Calculated properties

DFT (PBEsol) run on aluminum tantalum oxide AlTaO₄ [C2/c], (001) plane strained biaxially by +2.25%, remaining dimensions unchanged finished: mean distance to the nearest neighbour = 1.865 Å, shortest distance from Al to its first shell of neighbours = 1.831 Å, longest distance from Al to its first shell of neighbours = 1.855 Å